With DFT (LDA), we obtain for perovskite SrTiO3:Sn (2 Sn_Ti per 8 f.u.) (one quasi-random cell, stress-free) (remark: not checked against measurements) an energy relative to 0.75 perovskite SrTiO3 + 0.25 perovskite SrSnO3 of 31.3 meV per formula unit.